Calculated properties

Compound  Symmetry  Functional  Calculated electronic band gap [eV]
Br1 I5 Ti2  Amm2, No. 38  HSE06+D3  1.51
Ge1 S2 Sn1 Te2  P-3m1, No. 164  DFT-HSE06  0.00